DFT results

amorphous InGaZnO_x (In/Ga/Zn molar ratio 2/1/2), O atom (bonded to 3 In; to 3 In and 1 Ga without the defect; 3.45 Å from the defect) at an O vacancy (charge 0; the missing O was bonded to 3 In and 1 Ga; nearest metals Ga at 1.8 Å, In at 2.0 Å, In at 2.4 Å, In at 2.5 Å and Ga at 3.5 Å)
functional: LAK on r²SCAN geometries
remark: such values missed their lab check; a learned potential made the glass
C_Q (e²qQ/h) of ¹⁷O: 3.65 MHz

cubic yttria (space group Ia3̄), yttrium–oxygen divacancy (V_Y–V_O), q = -1, 6-fold coordinated Y site, host Y–O bond lengths 2.25–2.33 Å
functional: r2SCAN meta-GGA
remark: such values missed their lab check, which had only other elements
Y 3d initial-state CLS (binding-energy scale, perfect-crystal reference) of one atom at a distance of 4.3 Å from the defect centre: -0.57 eV
Y 3d initial-state CLS (binding-energy scale, perfect-crystal reference) of one atom at a distance of 4.4 Å from the defect centre: -0.75 eV